DFT results

Calculations on Si: silicon with 2 B and 1 Pt added, and 1 Si removed, in charge state −2, structure e9c5d5 with PBEsol yield an energy from the start of 0.36 eV.